According to r²SCAN, Sc3As2Se (space group Immm, No. 71) has a resistivity temperature coefficient α at 300 K of 0.38 % per K, a 77 K resistivity of 1.8 micro-ohm cm, a 8 nm wire resistivity at 300 K along the best of three axes of 29 micro-ohm cm, a current-weighted carrier mean free path ℓ (300 K) of 12 nm, a Drude momentum relaxation time at 300 K of 17 fs and an electronic thermal conductivity LσT at 300 K (Wiedemann–Franz) of 44 W m-1 K-1.
According to r²SCAN, Li2IrIn (space group F-43m) has a resistivity temperature coefficient α at 300 K of 0.37 % per K, a 77 K resistivity of 1.4 micro-ohm cm, a 8 nm wire resistivity at 300 K along the best of three axes of 25 micro-ohm cm, a current-weighted carrier mean free path ℓ (300 K) of 16 nm, a Drude momentum relaxation time at 300 K of 17 fs and an electronic thermal conductivity LσT at 300 K (Wiedemann–Franz) of 95 W m-1 K-1.
At the PBEsol with spin–orbit coupling level, SrHg2In2 (space group I4/mmm, No. 139) shows a resistivity temperature coefficient α at 300 K of 0.34 % per K, a 77 K resistivity of 4.6 micro-ohm cm, a 8 nm wire resistivity at 300 K along the best of three axes of 32 micro-ohm cm, a current-weighted carrier mean free path ℓ (300 K) of 8.0 nm, a Drude momentum relaxation time at 300 K of 8.7 fs and an electronic thermal conductivity LσT at 300 K (Wiedemann–Franz) of 36 W m-1 K-1.
According to r²SCAN, Y2PdCuGa4 (space group Amm2, No. 38) has a resistivity temperature coefficient α at 300 K of 0.36 % per K, a 77 K resistivity of 5.1 micro-ohm cm, a 8 nm wire resistivity at 300 K along the best of three axes of 45 micro-ohm cm, a current-weighted carrier mean free path ℓ (300 K) of 10 nm, a Drude momentum relaxation time at 300 K of 15 fs and an electronic thermal conductivity LσT at 300 K (Wiedemann–Franz) of 25 W m-1 K-1.
At the r²SCAN level, Nb4N5 (space group I4/m, No. 87) shows a resistivity temperature coefficient α at 300 K of 0.36 % per K, a 77 K resistivity of 23 micro-ohm cm, a 8 nm wire resistivity at 300 K along the best of three axes of 86 micro-ohm cm, a current-weighted carrier mean free path ℓ (300 K) of 2.5 nm, a Drude momentum relaxation time at 300 K of 1.8 fs and an electronic thermal conductivity LσT at 300 K (Wiedemann–Franz) of 6.7 W m-1 K-1.
At the PBEsol with spin–orbit coupling level, Ca2PdPt2 (space group Immm, No. 71) shows a resistivity temperature coefficient α at 300 K of 0.35 % per K, a 77 K resistivity of 3.2 micro-ohm cm, a 8 nm wire resistivity at 300 K along the best of three axes of 30 micro-ohm cm, a current-weighted carrier mean free path ℓ (300 K) of 18 nm, a Drude momentum relaxation time at 300 K of 26 fs and an electronic thermal conductivity LσT at 300 K (Wiedemann–Franz) of 43 W m-1 K-1.
According to r²SCAN, Pt3Te2 (space group R32, No. 155) has a resistivity temperature coefficient α at 300 K of 0.35 % per K, a 77 K resistivity of 4.1 micro-ohm cm, a 8 nm wire resistivity at 300 K along the best of three axes of 46 micro-ohm cm, a current-weighted carrier mean free path ℓ (300 K) of 11 nm, a Drude momentum relaxation time at 300 K of 16 fs and an electronic thermal conductivity LσT at 300 K (Wiedemann–Franz) of 35 W m-1 K-1.
According to r²SCAN, Pt3In7 (space group Im-3m, No. 229) has a resistivity temperature coefficient α at 300 K of 0.34 % per K, a 77 K resistivity of 2.9 micro-ohm cm, a 8 nm wire resistivity at 300 K along the best of three axes of 45 micro-ohm cm, a current-weighted carrier mean free path ℓ (300 K) of 15 nm, a Drude momentum relaxation time at 300 K of 16 fs and an electronic thermal conductivity LσT at 300 K (Wiedemann–Franz) of 52 W m-1 K-1.
According to r²SCAN, Sr2AgAl3 (space group Cm, No. 8) has a resistivity temperature coefficient α at 300 K of 0.36 % per K, a 77 K resistivity of 8.0 micro-ohm cm, a 8 nm wire resistivity at 300 K along the best of three axes of 48 micro-ohm cm, a current-weighted carrier mean free path ℓ (300 K) of 5.1 nm, a Drude momentum relaxation time at 300 K of 8.1 fs and an electronic thermal conductivity LσT at 300 K (Wiedemann–Franz) of 15 W m-1 K-1.
According to r²SCAN, NdCuSi (space group P63/mmc, No. 194) has a resistivity temperature coefficient α at 300 K of 0.37 % per K, a 77 K resistivity of 7.0 micro-ohm cm, a 8 nm wire resistivity at 300 K along the best of three axes of 56 micro-ohm cm, a current-weighted carrier mean free path ℓ (300 K) of 7.5 nm, a Drude momentum relaxation time at 300 K of 12 fs and an electronic thermal conductivity LσT at 300 K (Wiedemann–Franz) of 16 W m-1 K-1.
At the r²SCAN level, La2Rh4GaGe3 (space group P-4m2, No. 115) shows a resistivity temperature coefficient α at 300 K of 0.35 % per K, a 77 K resistivity of 16 micro-ohm cm, a 8 nm wire resistivity at 300 K along the best of three axes of 67 micro-ohm cm, a current-weighted carrier mean free path ℓ (300 K) of 2.2 nm, a Drude momentum relaxation time at 300 K of 4.6 fs and an electronic thermal conductivity LσT at 300 K (Wiedemann–Franz) of 9.6 W m-1 K-1.
At the r²SCAN level, ZrPtAl (space group P-62c, No. 190) shows a resistivity temperature coefficient α at 300 K of 0.36 % per K, a 77 K resistivity of 37 micro-ohm cm, a 8 nm wire resistivity at 300 K along the best of three axes of 99 micro-ohm cm, a current-weighted carrier mean free path ℓ (300 K) of 1.5 nm, a Drude momentum relaxation time at 300 K of 5.2 fs and an electronic thermal conductivity LσT at 300 K (Wiedemann–Franz) of 3.5 W m-1 K-1.
According to r²SCAN, YPt2B2C (space group I4/mmm) has a resistivity temperature coefficient α at 300 K of 0.39 % per K, a 77 K resistivity of 6.7 micro-ohm cm, a 8 nm wire resistivity at 300 K along the best of three axes of 58 micro-ohm cm, a current-weighted carrier mean free path ℓ (300 K) of 3.5 nm, a Drude momentum relaxation time at 300 K of 3.9 fs and an electronic thermal conductivity LσT at 300 K (Wiedemann–Franz) of 16 W m-1 K-1.
At the r²SCAN level, ScAg2Al (space group Fm-3m, No. 225) shows a resistivity temperature coefficient α at 300 K of 0.36 % per K, a 77 K resistivity of 3.2 micro-ohm cm, a 8 nm wire resistivity at 300 K along the best of three axes of 29 micro-ohm cm, a current-weighted carrier mean free path ℓ (300 K) of 8.8 nm, a Drude momentum relaxation time at 300 K of 12 fs and an electronic thermal conductivity LσT at 300 K (Wiedemann–Franz) of 42 W m-1 K-1.
According to PBEsol with spin–orbit coupling, BaRuIrGe2 (space group I-4m2, No. 119) has a resistivity temperature coefficient α at 300 K of 0.36 % per K, a 77 K resistivity of 4.1 micro-ohm cm, a 8 nm wire resistivity at 300 K along the best of three axes of 24 micro-ohm cm, a current-weighted carrier mean free path ℓ (300 K) of 9.5 nm, a Drude momentum relaxation time at 300 K of 18 fs and an electronic thermal conductivity LσT at 300 K (Wiedemann–Franz) of 32 W m-1 K-1.
According to r²SCAN, B2 CuBe has a resistivity temperature coefficient α at 300 K of 0.43 % per K, a 77 K resistivity of 0.40 micro-ohm cm, a 8 nm wire resistivity at 300 K along the best of three axes of 9.9 micro-ohm cm, a current-weighted carrier mean free path ℓ (300 K) of 17 nm, a Drude momentum relaxation time at 300 K of 13 fs and an electronic thermal conductivity LσT at 300 K (Wiedemann–Franz) of 190 W m-1 K-1.